In<sub>3</sub>As<sub>2</sub> in No. 164
functional: SOGGA11
calculated band gap: 0.00 eV

NiMn in No. 166
functional: HSE06
calculated band gap: 0.00 eV
observed: NiMn (L1_0, P4/mmm): band gap = 0 eV (a metal, no gap)

Ca2AuAs in R3m
functional: evGW0@r2SCAN
calculated band gap: 0.68 eV

AsSBr in No. 11
functional: DD-RSH-CAM
calculated band gap: 2.08 eV
observed: AsSBr (phase not stated): band gap = 2.5 eV (temperature dependence of conductivity)